Calculated properties

[r2SCAN with HSE06 band edges] ferroelectric orthorhombic HfO2, interstitial manganese atom (remark: a lower state may be missing; a further charge may be stable): highest thermodynamically stable charge state = 4 e, lower limit of the stable charge states = -3 e